r2SCAN+rVV10 predicts that CoAu2Te5 (space group P2/m) has a ΔHf of -0.09 eV/atom.
DFT-HSE06 gives Al2IrO6 (space group P-31m) a computed band gap of 0.79 eV.